formula, case, theory, remark, result
aqueous reaction [MoO₃(OH)]⁻ + C₇H₆O₃ → [MoO₂(C₇H₄O₃)(OH)(H₂O)]⁻, "ligand, in any protonation state: salicylate", PBE0-D3(BJ)/SMD//B3LYP-D4 with 12 explicit outer waters, "not checked against measurements, and ωB97M-V/SMD's mean absolute error on binding constants is 2.5 log units", logarithmic equilibrium constant log K at 25 °C -4.0
substitutional lanthanum on an niobium site in a-NbN, site average, PBEsol on r2SCAN geometries, not checked against measurements; a learned potential made the glass, E_sub with μ_La and μ_Nb set to the bulk elements 1.07 eV
rutile GeO₂, "technetium substituting for germanium, charge -1, spin 1, about D2h symmetry, nucleus: O with 3 Ge at 1.87 to 1.92 Å, 3.94 Å from the atom with the most spin, mean of 8 alike", HSE06, -, smallest-magnitude principal value of the ¹⁷O hyperfine tensor -1.02 MHz; ¹⁷O A-tensor eigenvalue of intermediate magnitude -1.07 MHz; oxygen-17 hyperfine interaction tensor eigenvalue farthest from zero -1.81 MHz; core correction A1c to the ¹⁷O Fermi-contact hyperfine coupling 0.07 MHz
RuO₄/Si(100)-(2×1) with NH₂ and H on opposite ends of each dimer and every NH₂ on the same side of the row, "non-dissociative adsorption, θ = 0.85 nm⁻²", HSE06-D3//r2SCAN+rVV10, "not checked against measurements; the gap nearly closes, so it's sensitive to the cell and method; at best metastable, as a reacted form is lower in r2SCAN+rVV10; a bond of the surface opens", adsorption energy E_ads (negative = exothermic) -3.58 eV
"bare Ge(111), with adatoms and rest atoms (2×2)", "etch step COF2(g) → COF (on 1 Ge) + F (on 1 Ge) (COF2 breaking its C-F bond), 1.66 nm² supercell", r2SCAN+rVV10, "its k-points omit Γ, so the gap may be too wide", E_HOMO − E_vac of the slab before reaction -4.79 eV; lowest unoccupied level of the slab relative to the vacuum level before reaction -4.20 eV
"cleavage of the Si–N bond of Si(NH₂)₂-NH in cyclic Si(NH₂)₂NH(SiH₂NH)₃, a cluster model for silicon nitride, by aqueous HF₂⁻", "microsolvated by 3 extra waters, 1 mol/L etchant, associative route", LC-ωPBE-D3(BJ)/SMD//B3LYP-D4, "this method missed its lab check; probably overstates the barrier, as another protonated group would leave first; ωB97M-V's Si-N barriers are far below those from measured etch rates", "effective activation Gibbs energy at 25 °C (maximum rise above the lowest preceding minimum, reactants included) 59.5 kJ mol⁻¹; log10 of the pseudo-first-order Eyring rate constant per bond in s⁻¹ at 25 °C and 1 mol/L etchant 2.4"
AlN in non-crystalline form, "reaction Al-N + CH3OH → Al-OCH3 + H-N of one molecule with one Al-N bond, at one 1.86 Å bond chosen for a low-lying TS, where the attacked Al has 4 N neighbors and the leaving N has 4 Al, at 86°, 107° and 162° to the bond", r2SCAN+rVV10, this method missed its lab check on reaction energies; a learned potential made the glass; other bonds change too; the search is unsure in glasses with a metal; the molecule falls apart with no barrier; the attacked bond doesn't fully break, "ΔE_rxn (vs. free molecule + empty glass, negative = favourable) 1.71 eV"
amorphous 3:2:1 indium-gallium-zinc oxide, "18 O atoms (those within 4 Å of the defect) at an O vacancy with one H 2.8 Å away (charge -1; as H on metal; the missing O was bonded to 4 In; the metals nearest to the vacant site are In at 1.7 Å, In at 2.0 Å, In at 2.2 Å, In at 2.4 Å and Ga at 3.4 Å)", r2SCAN, "not checked against measurements; a learned potential made the glass; it may ionize in a larger cell; metals trap two of the electrons, and in HSE06 such forms are almost never as stable as charge +1; without the cell's charged background, about 0.2 eV higher per unit of positive charge", mean initial-state ΔEB(O 1s) relative to the same atoms with no defect -0.12 eV
amorphous In-Ga-Zn oxide (In:Ga:Zn = 3:1:1), "H atom (of a hydroxyl; nearest O at 0.999 and 1.60 Å; its O has Zn at 1.91 Å (which has 5 O), In at 2.15 Å (6 O), In at 2.59 Å (6 O)) at interstitial H (charge -1; as a hydroxyl; nearest metals Zn at 2.3 Å, In at 2.4 Å, In at 2.5 Å, In at 3.0 Å and In at 3.2 Å)", HSE06 on r2SCAN geometries, "such values missed their lab check, which had only other elements; a learned potential made the glass; it may ionize in a larger cell; metals trap two of the electrons, and in HSE06 such forms are almost never as stable as charge +1", C_Q(²H) 0.189 MHz; asymmetry parameter η of the electric field gradient tensor 0.08
Ni(CH2CHCH2)Cp adsorbed on Si-terminated NiSi2(111) precovered with 5.2 CH2CHCH2 per nm², 1.15 nm² surface supercell, rev-vdW-DF2, the search may have missed a lower arrangement of the layer, sum of net atomic Bader charges over the adsorbate 0.00 e; change in work function due to adsorption -0.11 eV; highest-frequency harmonic mode of the adsorbate 3156 cm-1
surface-hydroxylated anatase TiO₂(001) (4.7 OH_t/nm²), "Si atom (in ClH2Si; bonded to 2 H and Cl, and to O of the surface) of the adsorbed product of the step O-H* + SiH2Cl2 → O-SiH2Cl* + HCl, coverage 0.78 × 10¹⁴ cm⁻²", PBEsol ΔSCF on r2SCAN+rVV10 geometries, not checked against measurements; the real surface's full reconstruction is left out; the product may have lower forms, Si 2p3/2 BE shift relative to gas-phase SiH₂Cl₂ (Si bonded to 2 H and 2 Cl) -1.56 eV
Hf on Si's site near the interface of HfO2 on Si(001), "8.1 Å into the Si from interface 2, the lower (001) face of Si against HfO2, at a site bonded to 4 Si", HSE06, one site in one model; one charge is only metastable; includes a wider rearrangement of the stack; its depth differs with its charge; includes rebonding, "vertical charge transition level above the Si VBM (charge +1 → 0) 0.34 eV; reorganisation energy released in charge state 0 after vertical charge transition from +1 0.71 eV; offset ΔQ of the potential energy minima in the configuration coordinate diagram, +1/0 24.2 amu^½ Å"